First-principles data

single Cu adatom at a close-packed step on the Nb(110) surface; r2SCAN+rVV10 (remark: the program warned about an electronic state; the slab's magnetism may be an artefact); total-energy difference, adatom at the base of the step minus adatom on the terrace -0.495 eV
single Ir adatom at a triangular-microfacet step edge (B step) on the (0001) face of Re; GGA-PBEsol; total-energy difference, adatom at the base of the step minus adatom on the terrace -0.826 eV
single Sn adatom at a triangular-microfacet step edge (B step) on the (0001) face of Ti; RPBE (remark: the adatom is metastable, as it's lower once it enters or rearranges the surface); total-energy difference, adatom at the base of the step minus adatom on the terrace -0.527 eV
single Pd adatom at a close-packed step on the V(110) surface; GGA-PBEsol; total-energy difference, adatom at the base of the step minus adatom on the terrace -0.519 eV
a single Bi adatom at a B step (with a triangular microfacet) of Pd(111); r2SCAN+rVV10 (remark: the slab's magnetism may be an artefact); total-energy difference, adatom at the base of the step minus adatom on the terrace -0.868 eV
single Fe adatom at a triangular-microfacet step edge (B step) on the (111) face of Ir; RPBE; total-energy difference, adatom at the base of the step minus adatom on the terrace -0.645 eV